First-principles data

| formula | symmetry | system | method | remark | result |
|---|---|---|---|---|---|
| (010)-oriented Zr4CN3 surface | C2/m | 4.9 Å slab | DFT (PBEsol) | - | D(E) averaged from about 0.2 eV below to about 0.2 eV above E_F 0.466 states/eV per atom |
| WMoN | I41md | (110) surface, 7.5 Å film | DFT (LDA) | - | D(E) averaged from about 0.2 eV below to about 0.2 eV above E_F 0.623 states/eV per atom |
| Ga2Se2Te | R-3m | - | optB88-vdW | - | D(E) averaged from about 0.2 eV below to about 0.2 eV above E_F 0.295 states/eV per atom |
| (001)-oriented Pt3Au surface | C2/c | 4.6 Å slab | DFT (PBE) | doubtful | D(E) averaged from about 0.2 eV below to about 0.2 eV above E_F 1.423 states/eV per atom |
| PtNi2 | Immm | - | DFT (PBEsol) | - | D(E) averaged from about 0.2 eV below to about 0.2 eV above E_F 1.488 states/eV per atom; average Fermi velocity 2.724 10⁵ m/s; DOS spin polarization near E_F -68.03 %; maximum local spin moment 0.710 Bohr magnetons |
| (11-20)-oriented AlTaCSi surface | R3m | 9.1 Å slab | DFT (r2SCAN) | - | D(E) averaged from about 0.2 eV below to about 0.2 eV above E_F 0.309 states/eV per atom |
| (100)-oriented WPtNi surface | Imm2 | 5.4 Å slab | DFT (PBEsol) | - | D(E) averaged from about 0.2 eV below to about 0.2 eV above E_F 0.696 states/eV per atom |
| (10-10)-oriented NiFe surface | R-3m | 4.3 Å slab | DFT (PBEsol) | doubtful | D(E) averaged from about 0.2 eV below to about 0.2 eV above E_F 1.119 states/eV per atom |
| V2MnCo | P4/mmm | - | rev-vdW-DF2 | - | D(E) averaged from about 0.2 eV below to about 0.2 eV above E_F 0.892 states/eV per atom; average Fermi velocity 2.551 10⁵ m/s; DOS spin polarization near E_F 38.00 %; maximum local spin moment 1.072 Bohr magnetons |
| (0001)-oriented Zr2Ta3 surface | R-3m | 9.8 Å slab | DFT (PBE) | - | D(E) averaged from about 0.2 eV below to about 0.2 eV above E_F 1.460 states/eV per atom |
| NiCuSe2S2 | P2/m | (110) surface, 8.7 Å film | DFT (PBE) | - | D(E) averaged from about 0.2 eV below to about 0.2 eV above E_F 0.590 states/eV per atom |
| L10 NiPd | P4/mmm | (110) surface, 9.4 Å film | DFT (PBEsol) | - | D(E) averaged from about 0.2 eV below to about 0.2 eV above E_F 1.660 states/eV per atom; DOS spin polarization near E_F -70.73 %; maximum local spin moment 0.896 Bohr magnetons |